Calculated properties

r2SCAN meta-GGA gives the Sr-Ca-Pd-In compound SrCaPd4In2 (space group P-6m2) a states at the Fermi level per eV per atom of its element (Sr 4d) of 0.37, a states at the Fermi level per eV per atom of its element (Ca 3d) of 0.25, a states at the Fermi level per eV per atom of its element (Pd 4d) of 0.17, a states at the Fermi level per eV per atom of its element (In 5s) of 0.065 and a states at the Fermi level per eV per atom of its element (In 5p) of 0.58.
r2SCAN meta-GGA predicts that Co2Pt (space group C2/m) has a states at the Fermi level per eV per atom of its element (Co 3d) of 0.89 and a states at the Fermi level per eV per atom of its element (Pt 5d) of 0.39.